CoGa2Hf6 (11-21) (P-62m, #189) was studied in r²SCAN, where its surface energy equals 1.96 J/m^2.

Al3PdSc3Si2 (21-30) (P-62m, #189) was studied in r2SCAN+rVV10, where its surface energy equals 1.67 J/m^2.

Within r2SCAN+rVV10, Ga2NV3 (211) (P4_132, #213) is found to have a surface energy of 2.30 J/m^2.

Within r²SCAN, zircon-type ErO4P (100) is found to have a surface energy of 0.81 J/m^2.

The (20-1) surface of FeRh6B3 (Cm) was studied in r²SCAN, where its surface energy equals 2.19 J/m^2.

Ba8Ga8O19 (13-1) (C2/m, #12) was studied in r²SCAN, where its surface energy equals 0.74 J/m^2.

Co4Fe5Ge (510) (C2/m, #12) was studied in r²SCAN, where its surface energy equals 2.40 J/m^2.

Within r2SCAN+rVV10, InMgSc3 (001) (Cmcm, #63) is found to have a surface energy of 1.34 J/m^2.

C14 Nb2Ni3Si (11-23) was studied in r²SCAN, where its surface energy equals 2.68 J/m^2.

O16Sn7W (010) (Immm, #71) was studied in GGA-PBEsol, where its surface energy equals 0.77 J/m^2.

Within r²SCAN, O24RuSr8Zr7 (001) (P-1, #2) is found to have a surface energy of 1.23 J/m^2.

Within r²SCAN, HfMg16O32Ti7 (20-1) (C2, #5) is found to have a surface energy of 1.65 J/m^2.

Within r²SCAN, the (0001) surface of VIr2 (P-3m1) is found to have a surface energy of 1.87 J/m^2.

CdMgP4Sn2 (102) (I-4, #82) was studied in r2SCAN+rVV10, where its surface energy equals 0.90 J/m^2.

Within r2SCAN+rVV10, Sn3SrTe4 (112) (P4/mmm, #123) is found to have a surface energy of 0.40 J/m^2.

Cu3Si (21-30) (P6_3/mmc, #194) was studied in r²SCAN, where its surface energy equals 1.29 J/m^2.

Within r²SCAN, Ca7F16La (111) (Fm-3m, #225) (remark: may be polar) is found to have a surface energy of 0.45 J/m^2.

Within r2SCAN+rVV10, Hf3Si (310) (P4_2/n, #86) is found to have a surface energy of 2.40 J/m^2.

BaBiPd (0001) (P-6m2, #187) was studied in r²SCAN, where its surface energy equals 0.75 J/m^2.

LiN2Nb (10-17) (R-3m, #166) was studied in r²SCAN, where its surface energy equals 0.96 J/m^2.

CdHgSeTe (102) (I2_12_12_1, #24) was studied in r2SCAN+rVV10, where its surface energy equals 0.34 J/m^2.

Ga6Mn2Sc3 (001) (Pnma, #62) was studied in r²SCAN, where its surface energy equals 1.35 J/m^2.

Within GGA-PBEsol, the (001) surface of Co2ZnSi (P4/mmm) (no spin) is found to have a surface energy of 2.16 J/m^2.

BiPtSb (100) (P2_13, #198) was studied in r2SCAN+rVV10, where its surface energy equals 0.92 J/m^2.

Within r²SCAN, the (011) surface of Mg4ScAl3Cr4S16 (P2/m) is found to have a surface energy of 1.18 J/m^2.

Within r²SCAN, CaCuSn3 (010) (Cmmm, #65) is found to have a surface energy of 0.82 J/m^2.

Within r2SCAN+rVV10, the (201) surface of CuScTe2 (C2/m) is found to have a surface energy of 0.36 J/m^2.

Within r²SCAN, AlBe3Nb2 (0001) (P6_3/mmc, #194) is found to have a surface energy of 2.42 J/m^2.

The (0001) surface of Sr2N (R-3m) was studied in r2SCAN+rVV10, where its surface energy equals 0.46 J/m^2.

Ba8N8O16ReTa7 (001) (P4mm, #99) was studied in r²SCAN (remark: may be polar), where its surface energy equals 1.06 J/m^2.

Within r²SCAN, SbScTi (001) (P4/nmm, #129) is found to have a surface energy of 0.92 J/m^2.

Cu2Se2SnTe2Zn (20-1) (C2, #5) was studied in r2SCAN+rVV10, where its surface energy equals 0.53 J/m^2.